Computed values

monoclinic ZrO2 (P21/c), Au on Zr's site, in its lowest form at each charge by r2SCAN (remark: not checked against measurements) -> lowest of the three principal elastic dipole components, charge +1, Fermi level pinned to the VBM (positive = lattice dilation) -8.9 eV, median eigenvalue of P_ij for q = +1 and E_F = E_v (positive = lattice expansion) 0.9 eV, highest principal component of the elastic dipole tensor, P_max (charge state +1, Fermi level at the valence band maximum, positive for expansion of the host) 7.4 eV